r2SCAN+rVV10 run on Si(111), with one H on each top Si atom, etch step (*Si)3SiF + HF(g) + NH3(g) → (*Si)2SiF2 + *SiH + NH3(g) (HF breaking the Si-Si back bond, with NH3 as the proton's relay), 1.15 nm² cell (remark: the saddle covers only a later part of the step) finished: change in zero-point energy from the adsorbed state to the transition state = -0.09 eV, zero-point vibrational energy correction to the TS energy, with separated reactants as the zero of energy = 0.07 eV
r2SCAN+rVV10 run on β-Si3N4(0001) with surface group densities of 6.0 nm⁻² for NH2 and 6.0 nm⁻² for NH, etch step (*N)2(*NH)Si(OH) + HF(g) → (*N)2SiF(OH)···*NH2 (HF adding across the Si-N back bond (to *NH)), 1.50 nm² cell finished: vibrational zero-point correction to ΔE‡ with respect to the pre-reaction adsorption complex = 0.03 eV, change in zero-point energy from the separated reactants to the transition state = 0.11 eV, ZPE correction to the reactant adsorption energy = 0.08 eV, ZPE(product) − ZPE(separated reactants) = 0.15 eV
r2SCAN+rVV10 run on otherwise clean Ge(001)-2×1, strained by −3.0% in its plane, reaction H* + H* → H2(g) (recombinative desorption) at neighbouring atoms of two dimers in one row (Ge-H and Ge-H), 2.41 nm² cell finished: ZPE correction to Ea = -0.08 eV
r2SCAN+rVV10 run on otherwise H-covered Si(110), reaction Ge2H5* → GeH* + GeH4(g) (elimination from an adsorbed fragment; the group's GeH3 leaves with one of its own H atoms) at two bonded surface atoms (Ge-Ge2H5 and Ge-H), 1.25 nm² cell (remark: the saddle covers only part of the step) finished: ZPE correction to Ea = -0.06 eV
r2SCAN+rVV10 run on otherwise H-covered Si(001)-2×1, with one As atom in the nearest like top site that isn't bonded to the site, reaction Si2H6(g) → SiH3* + SiH3* (dissociative adsorption) at the two atoms of one dimer (bare Si and bare Si), no H on As, 2.36 nm² cell finished: ΔE_ZPE of the intrinsic activation barrier (adsorbed state → TS) = -0.07 eV, ZPE correction to the apparent activation barrier, measured from the separated reactants = -0.04 eV, zero-point energy correction to the adsorption energy before reaction = 0.03 eV, ZPE contribution to the overall reaction energy, from the separated reactants to the product = 0.05 eV
r2SCAN+rVV10 run on silanol-terminated alpha-quartz SiO2 (0001) surface, 9.7 OH nm⁻², all geminal, etch step (*O)2Si(OH)2 + HF(g) + NH3(g) → (*O)SiF(OH)2 + *OH + NH3(g) (HF breaking the Si-O back bond, with NH3 as the proton's relay), 1.44 nm² cell finished: change in zero-point energy from the adsorbed state to the transition state = 0.13 eV, zero-point vibrational energy correction to the TS energy, with separated reactants as the zero of energy = 0.29 eV, ΔZPE of co-adsorption of both reactants, pre-reaction = 0.16 eV, ΔE_ZPE for the reaction, from isolated reactants to isolated products = 0.10 eV
r2SCAN+rVV10 run on otherwise H-passivated 4H-SiC(0001) surface with bilayer-high steps, reaction SiCl3CH3(g) → SiCl2CH3* + Cl* (dissociative adsorption; SiCl2CH3 goes to the C atom and Cl to the Si atom) at an atom of a step's edge and a top atom bonded to it (bare C and bare Si), 2.62 nm² cell finished: ΔE_ZPE of the intrinsic activation barrier (adsorbed state → TS) = 0.00 eV, ZPE correction to the apparent activation barrier, measured from the separated reactants = 0.03 eV, zero-point energy correction to the adsorption energy before reaction = 0.03 eV, ZPE contribution to the overall reaction energy, from the separated reactants to the product = 0.07 eV
r2SCAN+rVV10 run on hydroxylated bixbyite In2O3(111) surface with a bridging OH density of 3.4 nm⁻², reaction O-H* + Ti(OiPr)4 → O-Ti(OiPr)3* + iPrOH (first ligand exchange), 1.78 nm² cell finished: ΔE_ZPE of the intrinsic activation barrier (adsorbed state → TS) = 0.01 eV, ZPE correction to the apparent activation barrier, measured from the separated reactants = 0.01 eV, zero-point energy correction to the adsorption energy before reaction = 0.00 eV, change in zero-point energy from the separated reactants to the separated products = 0.03 eV